Calculated properties

Formula  Space group  Method  Result
Sc6As3P2S  C2/m  r²SCAN  nearest neighbours (Sc–P) 2.64 Å; nearest neighbours (Sc–As) 2.69 Å; nearest neighbours (Sc–S) 2.69 Å
Sn2InBa2  C2/m, no. 12  r²SCAN  calculated band gap with spin-orbit coupling 0.00 eV
MoTl2LiF6  Fm-3m, no. 225  r2SCAN+U shifted to the HSE06 gap  refractive index at long wavelengths 1.86; electronic permittivity 3.44; refractive index at 589 nm 1.90; Abbe number 28; onset of direct absorption at 1 per μm 4.66 eV; calculated onset above band gap 1.21 eV
AgPtPdY  Pmmm, no. 47  r²SCAN  mean interband ε2 from 800 to 2500 nm 31
ordered Hf0.5Ti1.5Zn  P4mm, no. 99  r²SCAN  reflectance (450 nm) 52 %; reflectance (550 nm) 60 %; reflectance (633 nm) 56 %; reflectance (650 nm) 56 %
GaPdMgY  F-43m, no. 216  r²SCAN  formation energy -0.65 eV per atom
Ni4ZrHf2P4  Pm, no. 6  r²SCAN  formation energy -1.03 eV per atom
Ti3InN  Cmcm  r²SCAN  reflectance (450 nm) 47 %; reflectance (550 nm) 51 %; reflectance (633 nm) 52 %; reflectance (650 nm) 52 %